Computed values

the gas-phase dissociation GaMe(OAc) → GaMe + OAc was studied in ωB97M-V//ωB97X-D3(BJ) (remark: not checked against measurements), where its ΔE<sub>diss</sub>(0 K) equals 3.10 eV.

the gas-phase dissociation SO2Br → SO2 + Br was studied in r2SCAN-D4//ωB97X-D3(BJ) (remark: not checked against measurements), where its ΔE<sub>diss</sub>(0 K) equals 0.47 eV.

Within ωB97M-V//ωB97X-D3(BJ), the unimolecular decomposition of MoSCl<sub>3</sub>(g) to MoSCl<sub>2</sub>(g) and Cl(g) (remark: not checked against measurements) is found to have a ΔE<sub>diss</sub>(0 K) of 3.28 eV.

Within PBE0-D3(BJ)//ωB97X-D3(BJ), the gas-phase dissociation 1-C4H8 → allyl + CH3 (parent molecule: 1-butene, allyl: allyl radical) (remark: not checked against measurements) is found to have a ΔE<sub>diss</sub>(0 K) of 3.04 eV.

the unimolecular gas-phase decomposition of Ir(SiH<sub>3</sub>)(CO) to Ir(CO) + SiH<sub>3</sub> was studied in r2SCAN-D4//ωB97X-D3(BJ) (remark: not checked against measurements; includes a large, rough spin-orbit shift), where its ΔE<sub>diss</sub>(0 K) equals 2.85 eV.

the unimolecular gas-phase decomposition of SnCl(OH)<sub>3</sub> to SnCl(OH)<sub>2</sub> + OH was studied in r2SCAN-D4//ωB97X-D3(BJ) (remark: not checked against measurements), where its ΔE<sub>diss</sub>(0 K) equals 3.49 eV.

the gas-phase dissociation Ti(C5Me5)(OMe) → Ti(C5Me5) + OCH3 was studied in ωB97M-V//ωB97X-D3(BJ) (remark: not checked against measurements; a ground state's spin is unsure), where its ΔE<sub>diss</sub>(0 K) equals 4.98 eV.

Within CCSD(T)//ωB97X-D3(BJ), the unimolecular decomposition of CFBrI<sub>2</sub>(g) to CFI<sub>2</sub>(g) and Br(g) (remark: not checked against measurements) is found to have a ΔE<sub>diss</sub>(0 K) of 2.43 eV.

the unimolecular decomposition of SiHCl<sub>2</sub>I(g) to SiCl<sub>2</sub>I(g) and H(g) was studied in PBE0-D3(BJ)//ωB97X-D3(BJ) (remark: not checked against measurements), where its ΔE<sub>diss</sub>(0 K) equals 3.55 eV.

Within CCSD(T)//ωB97X-D3(BJ), the gas-phase dissociation SiCl2(SMe) → SiCl2 + SMe (remark: not checked against measurements) is found to have a ΔE<sub>diss</sub>(0 K) of 1.88 eV.

Within r2SCAN-D4//ωB97X-D3(BJ), the gas-phase dissociation TaCl(NMe2) → TaCl + NMe2 (remark: not checked against measurements; a ground state's spin is unsure) is found to have a ΔE<sub>diss</sub>(0 K) of 4.44 eV.

the unimolecular decomposition of HOF(g) to OF(g) and H(g) was studied in ωB97M-V//ωB97X-D3(BJ) (remark: not checked against measurements), where its ΔE<sub>diss</sub>(0 K) equals 4.14 eV.

the gas-phase dissociation SbPhCl2 → SbCl2 + Ph was studied in PBE0-D3(BJ)//ωB97X-D3(BJ) (remark: not checked against measurements), where its ΔE<sub>diss</sub>(0 K) equals 2.85 eV.

the gas-phase dissociation OCH2CF3 → CF3 + HCHO (parent molecule: 2,2,2-trifluoroethoxyl radical) was studied in PBE0-D3(BJ)//ωB97X-D3(BJ) (remark: not checked against measurements), where its ΔE<sub>diss</sub>(0 K) equals 0.92 eV.

the gas-phase dissociation ZnEt(iBu) → Zn(iBu) + C2H5 was studied in r2SCAN-D4//ωB97X-D3(BJ) (remark: not checked against measurements), where its ΔE<sub>diss</sub>(0 K) equals 2.59 eV.

Within PBE0-D3(BJ)//ωB97X-D3(BJ), the unimolecular decomposition of RhOCl<sub>2</sub>(g) to RhOCl(g) and Cl(g) (remark: not checked against measurements) is found to have a ΔE<sub>diss</sub>(0 K) of 2.87 eV.